Simulation summary

We ran RPBE on the orthorhombic Dy2Ir3Ga9(001) surface (Cmcm, No. 63) and found that its surface energy is 1.1 J/m^2. When the tetragonal SiSe2(100) surface (I-42d, No. 122) is calculated with r²SCAN+rVV10, the surface energy is 0.8 J/m^2. We ran r²SCAN on the tetragonal Ta2WRe4Al(112) surface (I4/mmm, No. 139) and found that its surface energy is 3.5 J/m^2. We ran r²SCAN on the tetragonal Be15Al2Si15P32(201) surface (P-4, No. 81) (remark: may be polar) and found that its surface energy is 1.4 J/m^2. When the monoclinic ZnBe4Se4S(301) surface (P2_1, No. 4) is calculated with r²SCAN+rVV10, the surface energy is 0.6 J/m^2. We ran r²SCAN+rVV10 on the rhombohedral CsHfTe2(11-23) surface (R-3m, No. 166) and found that its surface energy is 0.3 J/m^2. We ran r²SCAN+rVV10 on the monoclinic LiAgF4(101) surface (C2/c, No. 15) and found that its surface energy is 0.5 J/m^2. When the (100) surface of AgCuAuTaTe4 (P-42m) is calculated with r²SCAN+rVV10, the surface energy is 0.5 J/m^2. We ran r²SCAN on the orthorhombic Mg2ZnTe3(100) surface (Cmc2_1, No. 36) and found that its surface energy is 0.3 J/m^2. When the (0001) surface of LaPtP (P-6m2) is calculated with r²SCAN, the surface energy is 1.5 J/m^2. We ran r²SCAN on the trigonal Ca2Hf7O16(2-1-12) surface (P-31m, No. 162) and found that its surface energy is 1.0 J/m^2. When the hexagonal SnTe(21-30) surface (P6_3/mmc, No. 194) is calculated with r²SCAN+rVV10, the surface energy is 0.4 J/m^2. When the tetragonal HfZr2P(210) surface (P4_2/n, No. 86) is calculated with r²SCAN, the surface energy is 2.0 J/m^2. When the (0001) surface of LaCu3S3 (R-3) is calculated with r²SCAN+rVV10, the surface energy is 0.6 J/m^2. We ran r²SCAN on the hexagonal AlNbO3(10-12) surface (P-62m, No. 189) and found that its surface energy is 2.1 J/m^2. We ran r²SCAN+rVV10 on the orthorhombic Au2SiS3(010) surface (Fmmm, No. 69) and found that its surface energy is 0.1 J/m^2. When the (100) surface of LiBaSrMg2AlN4 (P21/m) is calculated with r²SCAN (remark: may be polar), the surface energy is 1.4 J/m^2. We ran r²SCAN+rVV10 on the (10-10) surface of cinnabar HgTe (P3121) and found that its surface energy is 0.3 J/m^2. We ran r²SCAN+rVV10 on the (011) surface of alpha-SnS (Pnma) and found that its surface energy is 0.4 J/m^2. We ran vdW-DF-cx on the hexagonal Nb3WSe8(0001) surface (P6_3/mmc, No. 194) and found that its surface energy is 0.2 J/m^2. When the tetragonal Be2BPN4(123) surface (I-4, No. 82) is calculated with PBEsol (remark: may be polar), the surface energy is 3.2 J/m^2. We ran r²SCAN+rVV10 on the monoclinic MnSn3O8(21-1) surface (P2/c, No. 13) and found that its surface energy is 1.6 J/m^2. When the monoclinic ordered Cs2NaLiCuGaSe2.5S1.5(11-1) surface (C2, No. 5) is calculated with r²SCAN, the surface energy is 0.3 J/m^2. When the (001) surface of ZrAu4Al2 (I4/mmm) is calculated with r²SCAN, the surface energy is 1.1 J/m^2.